Crystal & Space group & System & Functional & Remark & E_f [eV] \\
\hline
La5Si2Te & Fmmm & neutral Te-on-Si antisite (site 1 of 2), 32-atom cell, from the pure elements & DFT-LDA & doubtful: it includes the strain energy of another functional's geometry & -1.40 \\